Calculated properties

Within PBEsol, the band of the O-H stretch of weakly hydrogen-bonded OH bonded to Si (one mode per cell) at the reacting site before the step O-HfCl3* + H2 → O-HfHCl2* + HCl (earlier: HfCl4 binds at O-H and loses Cl as HCl) on α-cristobalite SiO2(101) surface with 4.9 single silanol groups per nm² (slab model with a cell area of 1.6 nm²) is found to have a mean length of the stretching bonds of 0.979 Å.

Within r2SCAN+rVV10 on rev-vdW-DF2 geometries, an ordered monolayer of the carboxylic acid C19H38O2 (R-COOH → RCOO* + H*, R = octadecyl, H* on a surface anion) on bare RuO2(110) surface (remark: this kind of calculation missed its lab check; r2SCAN+rVV10's magnetism here may be an artefact; at one density or more, not every molecule is bonded to the surface; at one density or more, protons moved, so the layer isn't quite the equation's product; at one density or more, without spin, though the layer may be magnetic) is found to have a packing density with the lowest energy per molecule (out of 2.55, 3.4 and 5.1) of 2.55 molecules/nm².

Within HSE06 on r2SCAN+rVV10 geometries, ferroelectric orthorhombic ZrO2 (space group Pca21) with 6.25% of the anion sites occupied by S (Zr32O60S4 cell relaxed to zero stress, spatially uniform P reversal passing through the tetragonal configuration) (remark: the tetragonal structure is distorted) is found to have a theoretical band gap (at the transition state) of 3.18 eV.

atomic N adsorbed on GaN(0001), with H on three in four of the top Ga atoms (coverage of 0.95 × 10¹⁴ cm⁻²) was studied in HSE06-D3//r2SCAN+rVV10 (remark: not checked against measurements; the slab has an unscreened polarization field; at best metastable, as a reacted form is lower in r2SCAN+rVV10; a bond of the surface opens), where its adsorption energy (negative if bound) equals -1.40 eV and its adsorption energy (against half a free N2 molecule) equals 3.51 eV.

W on Ga's site with added H near the interface of amorphous Al2O3 on β-Ga2O3(-201) (depth 7.0 Å in β-Ga2O3 (from interface 1)) was studied in HISS (remark: one site in one model; not checked against measurements), where its binding energy (positive if bound) relative to a free H atom (charge 0 before and after) equals 0.87 eV and its binding energy (positive if bound) relative to a free H atom (Fermi level at the CBM of β-Ga2O3) equals 0.87 eV.

The V_In–Al_Zn center in monoclinic ZnGaInO4 in No. 10 (cations ordered, In site, first shell of 6 O with mean distance 2.19 Å, m_tot = 1 μB at q = -1 and 0 μB at q = -2) was studied in DD-r2SCAN (remark: from an extrapolated curve; such barriers missed their lab check, and real ones can be far lower), where its classical capture barrier from the configuration-coordinate curves (hole capture at charge -2) equals 0.17 eV.

An O atom (neighbours Ga at 1.84 Å (which has 4 O), Zn at 1.92 Å (5 O), Zn at 2.02 Å (4 O), Zn at 2.18 Å (4 O)) in amorphous Ga-Zn mixed oxide with a molar Ga-to-Zn ratio of 2:1 (quenched, defect-free, sample ID 6, 1 eV broadening applied, energy calibrant: measured ZnO peak) was studied in LAK with a full core hole on r2SCAN geometries (remark: not checked against measurements; a learned potential made the glass), where its peak cross-section of the O K-edge absorption (1st of 5 peaks) equals 0.98 Mb, its peak cross-section of the O K-edge absorption (2nd of 5 peaks) equals 0.83 Mb, its peak cross-section of the O K-edge absorption (3rd of 5 peaks) equals 0.79 Mb, its peak cross-section of the O K-edge absorption (4th of 5 peaks) equals 0.55 Mb and its peak cross-section of the O K-edge absorption (5th of 5 peaks) equals 0.40 Mb.

An O atom (of a hydroxyl; neighbours In at 2.13 Å (which has 6 O), In at 2.16 Å (6 O); H at 0.985 Å; 0.98 Å from the defect) at interstitial H (charge +1; as a hydroxyl; nearest metals In at 2.5 Å, In at 2.6 Å, In at 2.7 Å, In at 2.7 Å and Ga at 3.2 Å) in amorphous In-Ga mixed oxide with a molar In-to-Ga ratio of 2:1 (1 eV smearing, energy calibration from the experimental ZnO peak position) was studied in LAK with a full core hole on r2SCAN geometries (remark: not checked against measurements; a learned potential made the glass), where its peak cross-section of the O K-edge absorption (the only peak) equals 1.09 Mb.